Calculated properties

| crystal | system | functional | remark | result |
|---|---|---|---|---|
| polar orthorhombic (Pca21) HfO2 with Si on 6.25% of the cation sites | (111) film at -2% biaxial strain, one quasi-random Hf30Si2O64 cell | r²SCAN+rVV10 | - | density ρ 10.344 g/cm³; effective polar optical phonon frequency 299 cm^-1 |
| tetragonal P42/nmc phase of ZrO₂ with Ca on 3.12% of the cation sublattice, 1.56% of O sites vacant for charge compensation and a further 3.12% vacant without compensation | no applied stress, one SQS realization with cell contents Zr₃₁CaO₆₁ | r²SCAN+rVV10 | - | density ρ 5.953 g/cm³; effective polar optical phonon frequency 216 cm^-1 |
| a-Al₃Sc | from a melt-quench simulation | GGA-PBEsol | a learned potential made the glass | density (ρ) 2.88 g/cm³; volume change from the Pm-3m crystal with as many atoms (uncertain by 0.5 points or more) 7.2 % |
| wurtzite GaN with In on 33.3% of the cation sites | stress-free, one quasi-random Ga32In16N48 cell | r²SCAN+rVV10 | - | density ρ 6.520 g/cm³; effective polar phonon frequency (⊥ c) 517 cm^-1; c-axis effective polar phonon wavenumber 494 cm^-1 |
| zirconium-doped wurtzite Al₀.₇₅Sc₀.₂₅N (6.25% of the cation sites) with 2.08% compensating cation vacancies | (0001) film, in-plane biaxial strain -1%, a single quasi-random Al₃₂Sc₁₂Zr₃N₄₈ configuration | r²SCAN+rVV10 | - | density ρ 3.577 g/cm³; effective polar phonon frequency (⊥ c) 616 cm^-1; c-axis effective polar phonon wavenumber 459 cm^-1 |
| wurtzite GaN containing 25 at.% dysprosium relative to total cations | no applied stress, one SQS realization with cell contents Ga₃₆Dy₁₂N₄₈ | r²SCAN+rVV10 | - | density ρ 6.966 g/cm³; effective polar phonon frequency (⊥ c) 500 cm^-1; c-axis effective polar phonon wavenumber 436 cm^-1 |
| polar orthorhombic (Pca21) Hf₀.₅Zr₀.₅O₂ with Ni on 6.25% of the cation sites and compensating vacancies on 3.12% of the O sites | no applied stress, one SQS realization with cell contents Hf₁₅Zr₁₅Ni₂O₆₂ | r²SCAN+rVV10 | - | density ρ 8.007 g/cm³; effective polar optical phonon frequency 302 cm^-1 |
| polar orthorhombic (Pca21) Hf₀.₅Zr₀.₅O₂ with Gd on 12.5% of the cation sites and compensating vacancies on 3.12% of the O sites | (111) film, in-plane biaxial strain 0%, a single quasi-random Hf₁₄Zr₁₄Gd₄O₆₂ configuration | r²SCAN+rVV10 | - | density ρ 8.123 g/cm³; effective polar optical phonon frequency 285 cm^-1 |